First-principles data

Ge3Se4(01-1) slab (P-1, no. 2), slab: large by the study of adsorption in HSE06+D4 (starting from r²SCAN+rVV10's structures) -> adsorption energy of CO by HSE06+D4 -0.26 eV
Ti2Ta2C3(001) slab (C2/m, no. 12) by the study of adsorption in HSE06+D4 (starting from r²SCAN's structures) -> adsorption energy of CO by HSE06+D4 -2.36 eV
Ti5B6(010) slab (Cmmm, no. 65) by the study of adsorption in HSE06+D4 (starting from r²SCAN's structures) -> adsorption energy of CO by HSE06+D4 -4.04 eV
Cu2GaAlO4(10-10) slab (P-3m1, no. 164) by the study of adsorption in HSE06+D4 (starting from r²SCAN's structures) -> adsorption energy of CO by HSE06+D4 -0.47 eV
wurtzite magnesium telluride(10-10) slab by the study of adsorption in HSE06+D4 (starting from r²SCAN+rVV10's structures) -> adsorption energy of CO by HSE06+D4 -0.50 eV
Ag2HgGeSe3S(010) slab (Cm, no. 8) by the study of adsorption in HSE06+D4 (starting from r²SCAN+rVV10's structures) -> adsorption energy of CO by HSE06+D4 -0.44 eV
YPaO4(112) slab (I41/amd, no. 141) by the study of adsorption in HSE06+D4 (starting from r²SCAN's structures) -> adsorption energy of CO by HSE06+D4 -0.35 eV
CdZnSe2(112) slab (P-4m2, no. 115) by the study of adsorption in HSE06+D4 (starting from r²SCAN+rVV10's structures) -> adsorption energy of CO by HSE06+D4 -0.36 eV
thorium orthogermanate(001) slab (I41/a, no. 88) by the study of adsorption in HSE06+D4 (starting from r²SCAN's structures) -> adsorption energy of CO by HSE06+D4 -0.47 eV
rosiaite-type calcium metaantimonate(0001) slab by the study of adsorption in HSE06+D4 (starting from r²SCAN's structures) -> adsorption energy of CO by HSE06+D4 -0.49 eV
Ga5As3Te3(010) slab (Pmm2, no. 25) by the study of adsorption in HSE06+D4 (starting from r²SCAN's structures) -> adsorption energy of CO by HSE06+D4 -0.50 eV
Al2Te5 (C2/m), (20-1) surface by the study of adsorption in HSE06+D4 (starting from r²SCAN+rVV10's structures) -> adsorption energy of CO by HSE06+D4 -0.10 eV
FePdSb6(100) slab (Pn-3, no. 201), slab: large by the study of adsorption in HSE06+D4 (starting from r²SCAN+rVV10's structures) -> adsorption energy of CO by HSE06+D4 -2.40 eV
ScHf4N6(001) slab (Cmcm, no. 63) by the study of adsorption in HSE06+D4 (starting from r²SCAN's structures) -> adsorption energy of CO by HSE06+D4 -1.63 eV
LiCuCl4(001) slab (P21/c, no. 14) by the study of adsorption in HSE06+D4 (starting from r²SCAN+rVV10's structures) -> adsorption energy of CO by HSE06+D4 -0.09 eV
LaBi3O4Br4 (C2/m), (001) surface, slab: large by the study of adsorption in HSE06+D4 (starting from r²SCAN+rVV10's structures) -> adsorption energy of CO by HSE06+D4 -0.34 eV